Calculated properties

formula; case; functional; remark; result
OH/H-terminated Si(100)-(2×1) (one of each per dimer, all OH on the same side of the dimer row); "surface Si atom (bonded to H and 2 Si, and to S of the adsorbate; 1.4 Å below the adsorbate-free surface's top heavy atom) beside adsorbed atomic S, coverage 0.85 per nm²"; HSE06 ΔSCF on r2SCAN+rVV10 geometries; "its lab check passed, but had no case like this; a bond of the surface opens"; "Si 2p3/2 core-level binding energy (CLBE, from the surface's pre-adsorption vacuum level, aligned to one measured peak) 104.55 eV; XPS chemical shift of Si 2p3/2 from the substrate component 0.87 eV"
clean NiSi(010) slab (Miller indices referred to the Pnma cell with b shortest); "surface Si atom (bonded to 4 Ni and Si, and to N of the adsorbate; level with the adsorbate-free surface's top heavy atom) beside intact adsorbed Co(CO)3(NO), coverage 0.89 per nm²"; RPBE ΔSCF on r2SCAN+rVV10 geometries; "its lab check passed, but had no case like this; the thin slab distorts; the surface is metastable, as it has a lower form; partly dissociated, with a bond stretched by over 18%; a bond of the surface opens"; "Si 2p3/2 core-level binding energy relative to E_F (calibrated against one experimental peak) 99.61 eV; XPS chemical shift of Si 2p3/2 from the substrate component -0.07 eV"
hydroxylated α-cristobalite SiO2(101) (single silanols, 4.9 OH/nm²); "Si atom (in C3H7O2Si; bonded to O and 2 C, and to O of the surface) of the adsorbed product of the step O-SiMe2(NMe2)* + HCOOH → O-SiMe2(O2CH)* + HNMe2 (earlier: SiMe2(NMe2)2 binds at O-H and loses NMe2 as HNMe2), coverage 0.61 per nm²"; r2SCAN ΔSCF on r2SCAN+rVV10 geometries; "its lab check passed, but had no case like this; the product may have lower forms"; "Si 2p3/2 core-level binding energy (CLBE, from the surface's pre-adsorption vacuum level, aligned to one measured peak) 107.89 eV; XPS chemical shift of Si 2p3/2 from the substrate component -0.75 eV; ΔBE_initial(Si 2p3/2) vs. substrate peak -0.65 eV; core-hole screening contribution to the Si 2p3/2 BE shift relative to the substrate signal -0.10 eV"
bare C54-TiSi2(001); "surface Si atom (bonded to H, Si and 4 Ti; level with the adsorbate-free surface's top heavy atom) beside reacted HBr (split into Br (on Ti) and H (on Si and Ti)), coverage 0.64 per nm²"; RPBE ΔSCF on r2SCAN+rVV10 geometries; "its lab check passed, but had no case like this; the thin slab distorts; the surface is metastable, as it has a lower form; other products may be lower"; "Si 2p3/2 core-level binding energy relative to E_F (calibrated against one experimental peak) 99.56 eV; XPS chemical shift of Si 2p3/2 from the substrate component 0.48 eV"
CoSi2(111) without adsorbates, its outer trilayer consisting of one Co plane between two Si planes; "surface Si atom (bonded to 3 Co and 2 Si, and to C of the adsorbate; 1.4 Å below the adsorbate-free surface's top heavy atom) beside reacted CF (split into C (on Si) and F (on Si)), coverage 0.91 per nm²"; r2SCAN ΔSCF on r2SCAN+rVV10 geometries; "its lab check passed, but had no case like this; other products may be lower"; "Si 2p3/2 core-level binding energy relative to E_F (calibrated against one experimental peak) 99.63 eV; XPS chemical shift of Si 2p3/2 from the substrate component 0.24 eV; ΔBE_initial(Si 2p3/2) vs. substrate peak 0.18 eV; core-hole screening contribution to the Si 2p3/2 BE shift relative to the substrate signal 0.06 eV"
clean β-Si3N4(0001) slab; "surface Si atom (bonded to 3 N, and to Cl of the adsorbate; 0.2 Å below the adsorbate-free surface's top heavy atom) beside reacted SiCl4 (split into Cl3Si (on N and Si) and Cl (on Si)), coverage 0.67 per nm²"; PBEsol ΔSCF on r2SCAN+rVV10 geometries; "its lab check passed, but had no case like this; the surface is metastable, as it has a lower form; other products may be lower"; "Si 2p3/2 core-level binding energy (CLBE, from the surface's pre-adsorption vacuum level, aligned to one measured peak) 107.86 eV; XPS chemical shift of Si 2p3/2 from the substrate component 1.13 eV"
bare monoclinic HfO2(001); "Si atom (in SiH3; bonded to 3 H, and to O of the surface) of reacted SiH4 (split into SiH3 (on Hf and O) and H (on Hf)), coverage 0.95 per nm²"; PBEsol ΔSCF on r2SCAN+rVV10 geometries; "its lab check passed, but had no case like this; the surface is metastable, as it has a lower form; other products may be lower"; Si 2p3/2 core-level binding energy (CLBE, from the surface's pre-adsorption vacuum level, aligned to one measured peak) 107.42 eV
(0001) face of ruthenium with 25% of its hcp hollows filled by oxygen in a 2×2 superstructure; Si atom (bonded to 3 Cl and Si, and to O and Ru of the surface) of intact adsorbed Si2Cl6, coverage 0.99 per nm²; PBEsol ΔSCF on r2SCAN+rVV10 geometries; "its lab check passed, but had no case like this; at best metastable, as a reacted form is lower"; Si 2p3/2 core-level binding energy relative to E_F (calibrated against one experimental peak) 101.33 eV
clean amorphous InGaZnO4 surface; "Si atom (in C2H8NSi; bonded to 2 H and N, and to O of the surface) of reacted SiH3(NMe2) (split into C2H8NSi (on O and Zn) and H (on Ga)), coverage 0.86 per nm²"; r2SCAN ΔSCF on r2SCAN+rVV10 geometries; "its lab check passed, but had no case like this; one small patch, and a learned potential made the glass; other products may be lower"; Si 2p3/2 core-level binding energy (CLBE, from the surface's pre-adsorption vacuum level, aligned to one measured peak) 107.51 eV